DFT results

optB86b-vdW gives the yttrium zinc telluride Y2ZnTe in R-3m, #166 a density ρ of 5.74 g/cm^3, an energy relative to competing phases of 79 meV/atom and a N(E_F) of 0.71 per eV per atom.
r2SCAN meta-GGA gives intermetallic FeGa in P4/mmm, #123 a density ρ of 8.10 g/cm^3, an energy relative to competing phases of 17 meV/atom, a crystal binding energy relative to isolated atoms of 3.85 eV per atom and a N(E_F) of 0.21 per eV per atom.
r2SCAN+U+rVV10 gives the copper cadmium vanadium oxide CuCdVO4 in Cmcm, #63 a density ρ of 5.57 g/cm^3 and an energy relative to competing phases of 9 meV/atom.
r2SCAN meta-GGA gives Sc3AsS2 in P-3m1, #164 a density ρ of 4.07 g/cm^3, an energy relative to competing phases of 14 meV/atom, a crystal binding energy relative to isolated atoms of 5.42 eV per atom and a N(E_F) of 0.46 per eV per atom.
r2SCAN meta-GGA gives the ruthenium iridium oxide Ru3IrO8 in Immm, #71 a density ρ of 8.22 g/cm^3, an energy relative to competing phases of 0 meV/atom, a crystal binding energy relative to isolated atoms of 5.20 eV per atom and a N(E_F) of 0.39 per eV per atom.
r2SCAN meta-GGA predicts that intermetallic YMo2Fe5Co5 in P-1, #2 has a density ρ of 8.23 g/cm^3, an energy relative to competing phases of 181 meV/atom, a crystal binding energy relative to isolated atoms of 4.78 eV per atom and a N(E_F) of 0.82 per eV per atom.
r2SCAN+rVV10 gives intermetallic Hf5Bi4 in I4/m, #87 a density ρ of 12.38 g/cm^3, an energy relative to competing phases of 37 meV/atom, a crystal binding energy relative to isolated atoms of 5.08 eV per atom and a N(E_F) of 0.76 per eV per atom.
r2SCAN+U predicts that the copper gallium oxide CuGaO3 in R-3, #148 has a density ρ of 6.28 g/cm^3.
r2SCAN meta-GGA predicts that the lithium ruthenium oxide LiRuO3 in R3c, #161 has a density ρ of 5.39 g/cm^3, an energy relative to competing phases of 12 meV/atom and a crystal binding energy relative to isolated atoms of 4.75 eV per atom.
r2SCAN meta-GGA gives L21 AlMnCu2 a density ρ of 6.74 g/cm^3, an energy relative to competing phases of -2 meV/atom, a crystal binding energy relative to isolated atoms of 3.88 eV per atom and a N(E_F) of 0.30 per eV per atom. Experimentally, it has a density of 6.55 g/cm³ (bcc, 298 K).
r2SCAN meta-GGA gives intermetallic BaAu4Al4 in I4/m, #87 a density ρ of 9.05 g/cm^3, an energy relative to competing phases of -1 meV/atom, a crystal binding energy relative to isolated atoms of 3.97 eV per atom and a N(E_F) of 0.18 per eV per atom.
r2SCAN+rVV10 predicts that rhombohedral zinc thioindate in R3m, #160 has a density ρ of 4.42 g/cm^3, an energy relative to competing phases of 79 meV/atom and a crystal binding energy relative to isolated atoms of 3.51 eV per atom. Experiment gives ZnIn2S4 (R3m) a density of 4.42 g/cm³ ((III)a layered polytype).